HMDSZ adsorbed on clean palladium(111), molecular adsorption, coverage 0.95 nm⁻² by r²SCAN+rVV10 → length of the shortest adsorbate-to-surface H-Pd bond 2.07 Å, largest C-H bond length change, adsorbed minus free molecule 0.022 Å, largest N-H bond length change, adsorbed minus free molecule 0.011 Å